First-principles data

CpH adsorbed on Mo/N-terminated β-Mo2N(001); optB88-vdW//rev-vdW-DF2 (remark: the same calculation in rev-vdW-DF2 missed its lab check); adsorption energy (negative if bound) -2.61 eV; formation energy (against CH4(g) and H2(g)) 3.36 eV
InGaZnO4 (amorphous, low density, 4.75 g/cm³), O atom (neighbours Ga at 1.79 Å (which has 4 O), In at 2.09 Å (5 O), In at 2.21 Å (4 O); 2.82 Å from the defect) at an O vacancy (charge 0; the missing O was bonded to 1 In, 1 Ga and 1 Zn; nearest metals In at 1.5 Å, Zn at 1.7 Å, Ga at 2.7 Å, Zn at 2.9 Å and Zn at 3.5 Å), spectral broadening 1 eV, measured ZnO peak used as the energy calibration standard; LAK with a full core hole on r2SCAN geometries (remark: such values missed their lab check; a learned potential made the glass; includes a lasting rearrangement of the glass); onset of the O K-edge absorption (where the cross-section reaches 0.25 Mb) 531.27 eV; centroid of the O K-edge absorption (over 528 to 548 eV) 538.36 eV; peak energy of the O K-edge absorption (1st of 3 peaks) 533.3 eV; peak energy of the O K-edge absorption (2nd of 3 peaks) 535.0 eV; peak energy of the O K-edge absorption (3rd of 3 peaks) 541.8 eV
amorphous In-Ga oxide (In:Ga = 3:1), metal with a share of the trapped electrons at an O vacancy (charge 0); r²SCAN (remark: such values missed their lab check, which had only other elements; a learned potential made the glass; some sites may ionize in a larger cell; some sites aren't minima in HSE06; some sites include a lasting rearrangement of the glass); size of the quadrupole coupling C_Q of ¹¹⁵In (mean over 16 sites where that is In) 233 MHz; size of the quadrupole coupling C_Q of ¹¹⁵In (lowest of 16 sites where that is In) 111 MHz; size of the quadrupole coupling C_Q of ¹¹⁵In (highest of 16 sites where that is In) 392 MHz; scatter (1σ) of the size of the quadrupole coupling C_Q of ¹¹⁵In (over 16 sites where that is In) 72 MHz; size of the quadrupole coupling C_Q of ¹¹⁵In (mean over the 3 sites where it's bonded to 3 O) 329 MHz; size of the quadrupole coupling C_Q of ¹¹⁵In (mean over the 8 sites where it's bonded to 4 O) 226 MHz
Ga-As bond breaking by H2O in the water-solvated Ga(OH)2(H2O)-AsH2 cluster model of GaAs, 2 extra explicit H2O, pure water, hydrolysis reaction; LC-ωPBE-D3(BJ)/SMD//B3LYP-D4 (remark: this method missed its lab check; the metal has fewer neighbors than in many solids, so may react far more easily than its film; the metal may hold too few waters; ωB97M-V's barriers on metals are below measured ones); Gibbs energy barrier at 25 °C (largest rise from the reactants or any minimum reached first) 65.0 kJ/mol; log10 of the Eyring rate per bond in s⁻¹ (25 °C, in pure water) 1.4
α-cristobalite SiO2(101) with a surface fluorine density of 4.9 nm⁻², etch step (*O)3SiF + ClF3(g) → (*O)2SiF2 + *OClF2 (ClF3 breaking the Si-O back bond), A_cell = 1.63 nm²; RPBE//r2SCAN+rVV10 (remark: not checked against measurements); adsorption energy before reaction (negative if bound) 0.20 eV
ferroelectric LiNbO3 in R3c, No. 161, Ta in an interstitial position; r²SCAN (remark: the guest may have taken a host atom's site); Bader charge of the Ta atom (defect charge +5) 3.03 e
diamond cubic Si, substitutional F impurity, 1×10²⁰ cm⁻³ defects in the +1 charge state, F displaced from the lattice site on relaxation, without phonon–carrier scattering; PBEsol (partly with r2SCAN force constants) + T-matrix and Boltzmann transport (remark: the same calculation in r2SCAN missed its lab check on dopants that give free carriers; from a small supercell, whose images affect the defect strongly; rough, as an atom is too loosely held to be harmonic); mean phonon-defect scattering rate (1 THz) 7.8 ns⁻¹; mean phonon-defect scattering rate (1.5 THz) 650 ns⁻¹; mean phonon-defect scattering rate (2 THz) 79 ns⁻¹; mean phonon-defect scattering rate (3 THz) 160 ns⁻¹; mean phonon-defect scattering rate (4 THz) 130 ns⁻¹; mean phonon-defect scattering rate (6 THz) 160 ns⁻¹
the aqueous cleavage of the Si-O bond of Si(OSiH3)2(NH2)-OSiH3 (a cluster model of silicon oxynitride) by OH⁻, 3 further explicit waters, etchant at 1 mol/L, associative path; ωB97M-V/SMD//B3LYP-D4 (remark: this method missed its lab check; the change with temperature is unreliable); Gibbs energy barrier at 80 °C (largest rise from the reactants or any minimum reached first) 56.9 kJ/mol; log10 of the Eyring rate per bond in s⁻¹ (80 °C, 1 mol/L of etchant) 4.5
gas-phase dissociative electron attachment e⁻ + InMeBr → InMe⁻ + Br; B2GP-PLYP-D3(BJ)//ωB97X-D3(BJ) (remark: not checked against measurements); thermochemical threshold energy at 0 K 2.14 eV
gas-phase electron-impact dissociative ionization SiOCl + e⁻ → Cl⁺ + SiO + 2e⁻; r2SCAN-D4//ωB97X-D3(BJ) (remark: not checked against measurements); thermochemical threshold energy at 0 K 15.26 eV
gaseous SbH2I, name: dihydridoiodoantimony; B2GP-PLYP-D3(BJ)//ωB97X-D3(BJ) (remark: not checked against measurements); vertical ionization energy 9.08 eV; adiabatic ionization energy 9.02 eV; adiabatic electron affinity 1.27 eV
Al2Y in Fd-3m, jump of one host Al atom into a neighboring Al vacancy, 2.78 Å jump with fractional vector 0, -0.25, 0.25; r²SCAN (remark: not checked against measurements); energy barrier 0.93 eV
the aqueous cleavage of the Si-N bond of Si(OH)2F-NHSiH3 (a cluster model of silicon nitride) by OH⁻, 3 further explicit waters, etchant at 1 mol/L, associative path; ωB97M-V/SMD//B3LYP-D4 (remark: this method missed its lab check); Gibbs energy of the fourth transition state relative to the separated reactants (Si-N breaks, 25 °C) -2.5 kJ/mol; Gibbs energy of the product complex relative to the separated reactants (25 °C) -49.5 kJ/mol
gaseous HfCpCl3, name: trichloro(cyclopentadienyl)hafnium; ωB97M-V//ωB97X-D3(BJ); change in the cation's energy on relaxing from the neutral's geometry -0.43 eV; change in the anion's energy on relaxing from the neutral's geometry -0.40 eV
aqueous [Co(C6H5N3)(H2O)5]²⁺, octahedral, quartet, ligand bound by 1 ring N, protonated at ring N; ligand, in any protonation state: benzotriazole; ωB97M-V/SMD//B3LYP-D4 with no outer waters; intrinsic atomic orbital charge on Co 1.42 e; intrinsic atomic orbital charge on the benzotriazole ligand 0.14 e; mean intrinsic atomic orbital charge per water ligand 0.09 e; intrinsic atomic orbital charge on the most positive H 0.435 e; spin population on Co 2.79
clean (110) surface of molybdenum, reaction PhCOOH → C7H5O2* + H* (by O-H scission; PhCOOH = benzoic acid), in-plane cell area 1.12 nm²; optB88-vdW//r2SCAN+rVV10 (remark: not checked against measurements); reaction energy (from the separated reactants to the adsorbed products) -4.42 eV
monoclinic HfO2 in P21/c, Zr on Hf's site next to a vacancy of O, on the O site with 4 Hf neighbours at a mean 2.20 Å, net spin 0 μB at charge 0 and 1 μB at charge -1; r²SCAN (remark: such values missed their lab check); relaxation energy (charge 0, from the geometry of charge -1) 0.75 eV; Huang Rhys factor (charge 0, from the geometry of charge -1) 18; effective phonon energy (charge 0, along the 0/-1 configuration coordinate) 32 meV; effective phonon energy (charge -1, along the 0/-1 configuration coordinate) 30 meV
EtCp(ads) → cyclo[C(CHCH3)CHCHCHCH](ads) + H(ads) on Rh(111); rev-vdW-DF2; C-H distance in the transition state (breaking bond) 1.42 Å; magnitude of the transition state's imaginary frequency (rigid slab) 712 cm-1; net Bader charge on the adsorbate in the transition state -0.10 e; zero-point correction to the forward barrier -0.12 eV
reaction MoCp2* → Mo(Cp)* + (Cp)* on Si-terminated tetragonal MoSi2(112); RPBE//rev-vdW-DF2 (remark: this method puts whole depositions too far uphill; the surface itself rearranges); reaction energy (each species adsorbed separately) -2.09 eV
gaseous BCl(OMe), name: chloro(methoxo)boron; binary-encounter-Bethe (BEB) theory on Hartree-Fock orbitals with an ωB97M-V threshold (remark: not checked against measurements); peak total electron-impact ionization cross section 8.90 Å²; electron energy at the peak of the ionization cross section 78 eV
HfZrO4 in P-1, La on Hf's site, an ordered alloy; r²SCAN; Bader charge of the La atom (defect charge +1) 2.13 e; Bader charge of the La atom (defect charge -1) 2.13 e
SiI3N(C(CH3)(NCH(CH3)2))(CH(CH3)2)* → SiI2N(C(CH3)(NCH(CH3)2))(CH(CH3)2)* + I* on Si-terminated CoSi2(111); harmonic transition-state theory on rev-vdW-DF2 (remark: this method missed its lab check on barriers; a lower, chelated state may have been missed); log10 of the forward rate constant in s⁻¹ (200 °C) 10.1; log10 of the forward rate constant in s⁻¹ (300 °C) 10.6; log10 of the forward rate constant in s⁻¹ (400 °C) 11.0
BaZrO3 perovskite, single-domain I4/mcm phase at 0 K, strain fixed at the stress-free geometry, pseudocubic a ≤ b ≤ c; LDA (remark: not checked against measurements); permittivity between fields of ±1 MV/cm (along a) 47.7; polarization induced by 1 MV/cm (along a) 4.13 μC/cm²; energy density stored at 1 MV/cm (along a) 2.06 J/cm³
Al2O3(0001) (α phase, clean surface), Si atom (in H8NSi3; bonded to 3 H and N; one of 2 alike) of reacted trisilylamine (split into H8NSi3 (on Al and O) and H (on Al)), at a coverage of 0.73/nm²; PBEsol ΔSCF on r2SCAN+rVV10 geometries (remark: not checked against measurements; other products may be lower); core-level Si 2p3/2 binding-energy shift (relative to Si bonded to 3 H and N in gaseous SiH3(NSi2H6)) -1.47 eV
porous OSG (SiCOH) with CH3/Si = 2/3 (Si27C18O45H54 cell), reaction Si-O + HCl → Si-Cl + H-O of one molecule with one Si-O bond, attack at the Si of one SiO4 unit, 1.61 Å bond taken as typical, leaving O shared by 2 Si with a bridging angle of 149°; PBE0-D3(BJ) on r2SCAN+rVV10 geometries (remark: not checked against measurements; the glass is a bond-switching model); energy of the molecule beside the bond before it reacts (relative to the free gas and the empty glass) -0.42 eV
wurtzite-type ZnO, ε_biax = +2%, (0001) film, single ferroelectric domain; r²SCAN (remark: not checked against measurements); piezoelectric constant e33 1.57 C/m²; piezoelectric constant e31 -0.47 C/m²; piezoelectric constant e15 -0.42 C/m²; piezoelectric constant e31,f of a clamped film -1.38 C/m²
a parallel bilayer of WS2 midway between AbA BcB and AbA CaC stacking, sites lettered from the bottom, anions in capitals, doped by two symmetric gates, carriers at 300 K, atoms held fixed; LDA (remark: not checked against measurements); electronic free energy relative to AbA BcB stacking with 3×10¹³ holes per cm² 19.26 meV per unit cell; electronic free energy relative to AbA BcB stacking with 1×10¹³ holes per cm² 18.23 meV per unit cell; electronic free energy relative to AbA BcB stacking with 0.3×10¹³ holes per cm² 17.78 meV per unit cell; electronic free energy relative to AbA BcB stacking with no carriers 17.58 meV per unit cell; electronic free energy relative to AbA BcB stacking with 0.3×10¹³ electrons per cm² 17.59 meV per unit cell; electronic free energy relative to AbA BcB stacking with 1×10¹³ electrons per cm² 17.59 meV per unit cell
4H-SiC(000-1) (rest of the surface covered with H), reaction H(g) + F* → HF(g) (abstraction by a radical) at a surface C atom, H on an adjacent C atom, 0.98 nm² surface cell; RPBE//r2SCAN+rVV10 (remark: r2SCAN+rVV10 missed its lab check on barriers); activation barrier (from the adsorbed state) 0.40 eV; transition-state energy (relative to the separated reactants) 0.46 eV; reverse barrier (from the adsorbed products) 2.50 eV; overall barrier (largest rise from any state to a later one, desorption included) 0.46 eV
amorphous mixed oxide of indium, gallium and zinc in the atomic proportions 3:1:2, In atom (with a share of the trapped electrons; neighbours O at 2.18, 2.18, 2.25, 2.38 and 2.52 Å; nearest metal Zn at 3.23 Å; 5.09 Å from the defect) at interstitial H (charge -1; as a hydroxyl; nearest metals Ga at 2.5 Å, In at 2.8 Å, Zn at 2.8 Å, Zn at 3.2 Å and Ga at 3.3 Å); LAK ΔSCF on r2SCAN geometries (remark: not checked against measurements; a learned potential made the glass; it may ionize in a larger cell; metals trap two of the electrons, and in HSE06 such forms are almost never as stable as charge +1; without the cell's charged background, about 0.2 eV higher per unit of positive charge); core-level In 3d binding-energy shift (relative to its element's mean in the defect-free film) -0.61 eV
neutral complex [VCl2(H2O)4] in water, S = 3/2 state in an octahedral environment; ωB97M-V/SMD//B3LYP-D4 with 12 explicit outer waters; total intrinsic atomic orbital charge on the outer waters 0.15 e
the gas-phase reaction Zn(NMe2)2 + HF → ZnF(NMe2) + HNMe2; PBE0-D3(BJ) (remark: not checked against measurements); reaction enthalpy at 298 K -55.8 kJ/mol; reaction entropy at 298 K and 1 bar 35 J/(mol K)
the gas-phase dissociative ionization e⁻ + RuCpH(CO) → RuCp(CO) + H⁺ + 2 e⁻; r2SCAN-D4//ωB97X-D3(BJ) (remark: not checked against measurements); thermochemical threshold energy at 0 K 16.59 eV